- clean (110) surface of molybdenum, surface Mo atom (bonded to 10 Mo, and to 2 C and N of the adsorbate; 0.1 Å below the adsorbate-free surface's top heavy atom) beside intact adsorbed benzotriazole, areal coverage of 0.89 per square nanometer: r2SCAN on r2SCAN+rVV10 geometries Mo Bader charge (ground state) 0.30 e, final-state Bader charge of Mo, including the core-hole charge -0.15 e